rev-vdW-DF2//r2SCAN+rVV10 gives bis(ethylcyclopentadienyl)manganese adsorbed on clean TiN(100) surface (1.16 nm² periodic slab model) (remark: not checked against measurements; crowded by its periodic images; the adsorbed molecule has a nearly broken bond; the gas's spin state is unsure) an E$_{ads}$ of the molecule (negative = bound) of -1.76 eV.
transition-state theory on ωB97M-V//r2SCAN+rVV10 gives the reaction [C6H6N]* + GaCl3 → Cl* + [C6H6N]GaCl2 at a full inhibitor layer of aniline (bound by aniline + OH* → C6H6N* + H2O; 4.2 per nm²), less one molecule per cell, on amorphous HfO2 with 6.7 OH per nm² (1.19 nm² cell, gas at 10 Pa) (remark: not checked against measurements; from a constrained structure, not a true saddle; one patch of a glass that a learned potential made; with estimated vibrations) a log10 of the rate constant from the adsorbed state in s⁻¹ at 250 °C of 8.5.
transition-state theory on rev-vdW-DF2//r2SCAN+rVV10 predicts that aniline adsorbed on θ-phase TaN(0001) capped by one monolayer of NH in the next N positions (0.89 nm² slab cell, gas phase at 10 Pa) (remark: not checked against measurements; a structure isn't fully relaxed; its electronic state is in doubt) has a log10 of the equilibrium fractional coverage by the intact molecule at 250 °C, ignoring reactions of -8.3.
transition-state theory on r2SCAN+rVV10 predicts that the reaction [C4H9S]* + MoCl5 → Cl* + [C4H9S]MoCl4 at a full inhibitor layer of butanethiol (bound by BuSH → C4H9S* + ½ H2; 6.1 per nm²) on bare W(110) surface (1.48 nm² slab cell, gas phase at 10 Pa) (remark: not checked against measurements; each molecule is taken to wait as the bound ion; from a constrained structure, not a true saddle; other bonds change too; the top may be a constrained point on the way into the layer; with estimated vibrations) has a log k$_{b}$ (base 10, backward reaction, s⁻¹) at 400 °C of 3.5.
transition-state theory on HSE06-D3(BJ)//r2SCAN+rVV10 gives RuO4 adsorbed on a full inhibitor layer of (dimethylamino)dimethyl(octyl)silane (bound by SiMe2(nOct)(NMe2) + H* → SiC10H23* + C2H7N; 2.8 per nm²), less one molecule per cell, on amorphous SiO$_{2}$ with 4.1 OH per 100 Å² of surface (1.45 nm² periodic slab model) (remark: not checked against measurements; a better pose may have been missed; one patch of a glass that a learned potential made; the reference layer relaxed to a lower form; the slab has a lower form; with estimated vibrations) an Arrhenius activation energy for molecular desorption (250 °C) of 0.37 eV, a log10 of the rate coefficient for molecular desorption in s⁻¹ at 150 °C of 10.9, a log10 of the rate coefficient for molecular desorption in s⁻¹ at 250 °C of 11.8 and a log10 of the rate coefficient for molecular desorption in s⁻¹ at 350 °C of 12.4.
transition-state theory on rev-vdW-DF2//r2SCAN+rVV10 gives the reaction Ru(EtCp)2 → C14H17Ru* + H* (by C-H scission; Ru(EtCp)2 = bis(ethylcyclopentadienyl)ruthenium) at a full inhibitor layer of 1,3-diisopropylimidazol-2-ylidene (bound by IiPr → IiPr*; 1.3 per nm²) on bare Cu(111) (1.48 nm² cell, gas at 10 Pa) (remark: not checked against measurements; assumes that the H is carried off; with estimated vibrations) a log10 of the net rate per site in s⁻¹ at 150 °C, ignoring competing reactions of -19.2, a log10 of the net rate per site in s⁻¹ at 250 °C, ignoring competing reactions of -15.7 and a log10 of the net rate per site in s⁻¹ at 350 °C, ignoring competing reactions of -13.2.
transition-state theory on r2SCAN+rVV10 gives the reaction O-H* + HfCp(OMe)3 → O-Hf(C5H5)(OMe)2* + MeOH (HfCp(OMe)3 = (cyclopentadienyl)trimethoxohafnium) on amorphous-like RuO$_{2}$ layer on Ru(0001) with 3.8 surface OH per nm² (modelling Ru's native oxide) (1.57 nm² slab cell, gas phase at 10 Pa) (remark: this method missed its lab check on sticking probabilities; a by-product's leaving isn't counted; a structure isn't fully relaxed; assumes that the by-product leaves before the product settles; includes a change of the surface's moments; includes a rearrangement of the surface; no saddle was found; one patch of a glass that a learned potential made; the path is probably at a poor site; with estimated vibrations) a log10 of the net rate per site in s⁻¹ at 150 °C, ignoring competing reactions of -4.6, a log10 of the net rate per site in s⁻¹ at 250 °C, ignoring competing reactions of -0.4, a log10 of the net rate per site in s⁻¹ at 350 °C, ignoring competing reactions of 2.3 and a log10 of the net rate per site in s⁻¹ at 450 °C, ignoring competing reactions of 2.9.
r2SCAN+rVV10 gives the reaction Co(C5H5)(CO)* + H2 → Co(C5H5)(CO)(H2) (which leaves the surface, with the co-reactant's H-H bond parted) on amorphous Si3N4 with 4.3 NH2 and 4.3 NH per nm², carrying the product of CoCp(CO)2 → Co(C5H5)(CO)* + CO (1.16 nm² cell) (remark: a structure isn't fully relaxed; its electronic state is in doubt; one patch of a glass that a learned potential made; the precursor's own reaction is doubtful; the slab has a lower form) a q$_{B}$(reacting N, TS) from Bader charge analysis of -1.92 e and a q$_{B}$(reacting Co, TS) from Bader charge analysis of 0.81 e.
transition-state theory on r2SCAN+rVV10 predicts that the reaction O-H* + MoCl5 → O-MoCl4* + HCl at a full inhibitor layer of trimethoxy(phenyl)silane (bound by SiPh(OMe)3 + H* → SiC8H11O2* + CH4O; 1.8 per nm²), less one molecule per cell, on amorphous Al2O3 with 7.2 OH per nm² (1.11 nm² cell, gas at 10 Pa) (remark: not checked against measurements; one patch of a glass that a learned potential made; the slab has a lower form; with estimated vibrations) has a log10 of the net rate per site in s⁻¹ at 250 °C, ignoring competing reactions of 4.1, a log10 of the net rate per site in s⁻¹ at 400 °C, ignoring competing reactions of 4.1 and a log10 of the net rate per site in s⁻¹ at 550 °C, ignoring competing reactions of 4.0.
transition-state theory on rev-vdW-DF2//r2SCAN+rVV10 gives bis(ethylcyclopentadienyl)ruthenium adsorbed on a full inhibitor layer of (dimethylamino)dimethyl(3,3,3-trifluoropropyl)silane (bound by SiMe2(C2H4CF3)(NMe2) → SiC7H15NF3* + ½ H2; 1.9 per nm²), less one molecule per cell, on bare Ru(0001) surface (1.57 nm² slab cell, gas phase at 10 Pa) (remark: not checked against measurements; with estimated vibrations) a log10 of the equilibrium fractional coverage by the intact molecule at 250 °C, ignoring reactions of 0.0.
optB88-vdW//r2SCAN+rVV10 gives the reaction N-H* + HfCp(NMe2)3 → N-Hf(NMe2)3* + CpH (HfCp(NMe2)3 = (cyclopentadienyl)tris(dimethylamido)hafnium) on dimerized Si(100)-(2×1) slab bearing one NH$_{2}$ per dimer along one side of the row and one H per dimer along the other (1.18 nm² periodic slab model) (remark: r2SCAN+rVV10 missed its lab check on barriers; a higher saddle may lie on the way; crowded by its periodic images) an E$_{TS}$ − E$_{IS}$, with the adsorbed state as initial state (IS) of 1.43 eV and a transition-state level, with the zero of energy at the separated reactants of 0.51 eV.
transition-state theory on optB88-vdW//r2SCAN+rVV10 predicts that the reaction MoO2Cl2 → MoOCl2* + O* on Mo(110)-(2×1)-O (0.5 ML, threefold hollow sites) (1.12 nm² slab cell, gas phase at 10 Pa) (remark: r2SCAN+rVV10 missed its lab check on sticking probabilities; a bond of the adsorbed molecule is much longer than in the gas; a higher saddle may lie on the way; with estimated vibrations) has a log10 of the rate constant from the adsorbed state in s⁻¹ at 250 °C of 9.5.